Computed values

compound & theory & remark & thermochemical threshold energy at 0 K [eV] \\
\hline
GeBr + Cl⁺ + 2e⁻ channel in the electron ionization of gas-phase GeClBr & B2GP-PLYP-D3(BJ)//ωB97X-D3(BJ) & not checked against measurements & 16.88 \\
the gas-phase dissociative electron attachment e⁻ + Mg(NCO)2 → Mg(NCO)⁻ + NCO & B2GP-PLYP-D3(BJ)//ωB97X-D3(BJ) & not checked against measurements & 3.27 \\
the gas-phase dissociative ionization e⁻ + AlMe2(NSi2H6) → AlMe2 + NSi2H6⁺ (rearranged) + 2 e⁻ & ωB97M-V//ωB97X-D3(BJ) & not checked against measurements & 10.78 \\
gas-phase dissociative electron attachment e⁻ + GaCl2(NEtMe) → GaCl(NEtMe) + Cl⁻ & B2GP-PLYP-D3(BJ)//ωB97X-D3(BJ) & not checked against measurements & 0.82 \\
gas-phase dissociative electron attachment e⁻ + YH(OEt)2 → YH(OEt)⁻ + OEt & B2GP-PLYP-D3(BJ)//ωB97X-D3(BJ) & not checked against measurements; a structure keeps a stray imaginary mode & 4.17 \\
gas-phase dissociative electron attachment e⁻ + SiH3Me → SiH3 + CH3⁻ & r²SCAN-D4//ωB97X-D3(BJ) & not checked against measurements & 3.58 \\
gas-phase DEA reaction e⁻ + InO → In⁻ + O & ωB97M-V//ωB97X-D3(BJ) & not checked against measurements; an atom's spin-orbit lowering may be too small & 3.12 \\
gas-phase electron-impact dissociative ionization e + BFBr$_{2}$ → BFBr⁺ + Br + 2e & ωB97M-V//ωB97X-D3(BJ) & not checked against measurements & 11.89 \\